DFT results

When the cristobalite-type GeO₂(100) surface (space group #92) (5.0 Å slab) is calculated with PET-OMAD-S+D3(BJ) (machine-learned potential), the surface energy is 0.70 J/m².
We ran GAM on the AlGaInP₃(110) surface (space group #36) (11.6 Å slab) (remark: doubtful: it includes the strain energy of another functional's geometry) and found that its surface energy is 0.61 J/m².
When the RhSb₂Sr₆(101̄0) surface (space group #189) (7.5 Å slab) is calculated with HSE06 hybrid DFT (remark: doubtful: it includes the strain energy of another functional's geometry), the surface energy is 0.44 J/m².
We ran SevenNet-0 (machine-learned potential) on the (11-20) surface of theta-TaN (space group P-6m2) (5.9 Å film) and found that its surface energy is 2.06 J/m².
We ran SCAN+rVV10 on the Br₃CsSr(112̄0) surface (space group #161) (8.4 Å slab) (remark: doubtful: it includes the strain energy of another functional's geometry) and found that its surface energy is 0.28 J/m².
When the (110) surface of TaCo2Al (space group Fm-3m) (8.3 Å film) is calculated with EAM (force field), the surface energy is 1.64 J/m².
We ran DFT (PBEsol) on the La₂PdPt(112̄0) surface (space group #166) (4.2 Å slab) and found that its surface energy is 1.02 J/m².
When the ordered PbS₀.₂Te₀.₈(100) surface (space group #12) (12.9 Å slab) is calculated with r2SCAN+rVV10+SOC (remark: doubtful: it includes the strain energy of another functional's geometry), the surface energy is 0.40 J/m².
When the Co₃SnTa₂(101̄0) surface (space group #194) (8.6 Å slab) is calculated with HSE06 hybrid DFT (remark: doubtful: it includes the strain energy of another functional's geometry), the surface energy is 2.81 J/m².
We ran SevenNet-0 (machine-learned potential) on the Ga₂MgZn₆(010) surface (space group #71) (14.9 Å slab) and found that its surface energy is 0.77 J/m².
When the AuInPd₂Sc₄(112̄0) surface (space group #166) (11.8 Å slab) is calculated with r2SCAN meta-GGA, the surface energy is 1.17 J/m².
We ran WC on the (100) surface of BaMgSnAs2 (space group Cmc21) (6.8 Å film) (remark: doubtful: it includes the strain energy of another functional's geometry) and found that its surface energy is 0.71 J/m².
When the Al₃CuRu₂(100) surface (space group #129) (6.3 Å slab) is calculated with HSE06 hybrid DFT (remark: doubtful: it includes the strain energy of another functional's geometry), the surface energy is 2.01 J/m².
We ran HSE06 hybrid DFT on the Ca₂MgO₃(001) surface (space group #71) (9.8 Å slab) and found that its surface energy is 1.50 J/m².
We ran r2SCAN+SOC on the HfMgPdZr(110) surface (space group #99) (11.5 Å slab) (remark: doubtful: it includes the strain energy of another functional's geometry) and found that its surface energy is 1.66 J/m².
We ran optPBE-vdW on the (001) surface of YNi2Zn4 (space group P42/mnm) (4.0 Å film) (remark: doubtful: it includes the strain energy of another functional's geometry) and found that its surface energy is 1.32 J/m².